rubidium bismuth protactinium sulfide Rb2Bi2PaS6 in C2/m, monoclinic by DFT-HSE06 => calculated bandgap energy 2.05 eV
Y-Pt-Zn compound Y4Pt3Zn in Imm2, orthorhombic by DFT-r2SCAN => dip position in the reflection spectrum 480 nm, reflectivity at the bottom of the spectral dip 42 %
Ti-Fe-Al compound TiFe6Al in P4/mmm, tetragonal by DFT-r2SCAN => free-carrier plasma frequency 3.53 eV, root mean square (RMS) electron velocity on the Fermi surface 3.79 ×10⁵ m/s, product of resistivity and mean free path 17.1 ×10⁻¹⁶ Ω m², plasma frequency along the direction where it is lowest 3.09 eV, highest plasma frequency ωp in any direction 3.73 eV, resistivity–mean free path product along the best axis 14.9 ×10⁻¹⁶ Ω m²
cesium lithium neptunium chloride Cs2LiNpCl6 in Fm-3m, cubic by r²SCAN+U => valence band edge splitting ΔEv between spin channels 2.24 eV, energy separation between the spin-up and spin-down conduction band minima 0.78 eV
calcium iron iridium oxide Ca2FeIrO6 in P2_1/c, monoclinic by r²SCAN+U shifted to the HSE06 gap => calculated optical absorption onset relative to Eg 0.12 eV, optical absorption edge at 10 μm⁻¹ (direct transitions only) 1.45 eV, absorption coefficient at 589 nm from direct transitions 32 per μm, ideal solar cell efficiency for a 0.5 μm thick absorber with direct absorption only 29.1 %
Sc6ON5 in C2/m by DFT-r2SCAN => cell volume per atom 11.3 Å³ per atom
C15H17N5S2 in P-1 by r²SCAN+rVV10 => effective mass of holes at 15° to the a-axis 5.8 m_0, hole effective mass at 13° from [1−10] 20 m_0
K3MgBr6 in Cmc21 by r²SCAN+rVV10 => DOS(EF) 0.062 per eV per atom
Li-Ba-Sn compound Li4Ba3Sn8 in C2/m, monoclinic by DFT-r2SCAN => density of states at the Fermi energy including spin-orbit interaction 0.14 per eV per atom
EuReO4 in Cmcm by DFT-r2SCAN => occupation n_5d per Eu atom 0.9, band center ε_5d − EF of occupied Eu states -4.93 eV, occupation n_4f per Eu atom 6.6, band center ε_4f − EF of occupied Eu states -0.82 eV, occupation n_5d per Re atom 4.3, band center ε_5d − EF of occupied Re states -5.63 eV
Cr-Fe-Ni compound CrFeNi2 in P4/mmm, tetragonal by DFT-r2SCAN => C11 233 GPa, C12 138 GPa, C13 141 GPa, C33 281 GPa, C44 144 GPa, C66 125 GPa
sodium calcium tantalum oxide NaCaTaO4 in Cmcm, orthorhombic by r²SCAN shifted to the HSE06 gap => long-wavelength refractive index 1.76, electronic contribution to the dielectric constant 3.10, refractive index n (λ = 589 nm) 1.78, birefringence Δn at long wavelengths 0.047, birefringence value (Δn) at λ = 589 nm 0.049, Abbe no. 45
C24H32N8O6S2 in P-1, triclinic by r²SCAN+rVV10 => hole effective mass at 14° from [110] 4.6 m_0, hole effective mass at 16° from [1−10] 25 m_0
palladium fluoride PdF4 in Cmce, orthorhombic by r²SCAN+rVV10 => formation energy -1.31 eV atom⁻¹
C16H14ClNO4 in P-1 by r²SCAN+rVV10 => effective mass of electrons along the crystallographic b axis 2.9 m_0, electron effective mass at 24° from [111] 38 m_0
cesium cerium cobalt oxide Cs2CeCo2O6 in R-3m, rhombohedral by r²SCAN+U => average net Bader charge per Cs atom 0.86 e, average net Bader charge per Ce atom 2.44 e, average net Bader charge per Co atom 1.47 e, average net Bader charge per O atom -1.18 e